## substitutional C on the Si site near the SiO2/4H-SiC(1-100) interface, distance to interface 1: 2.0 Å, within 4H-SiC, site coordination: 4 C
TASK results
remark: one site in one model; one charge is only metastable; includes a wider rearrangement of the stack; the same calculation in HSE06 missed its lab check
(+2/+1) charge transition level above the VBM of 4H-SiC: -1.76 eV

## C dangling bond back-bonded to three Si atoms near the Al2O3/4H-SiC(0001) interface, at a depth of 1.1 Å in 4H-SiC, measured from interface 2 between its C face (000-1) and Al2O3
HISS results
remark: one site in one model; the same calculation in HSE06 failed its lab check
(0/-1) charge transition level above the VBM of 4H-SiC: 1.71 eV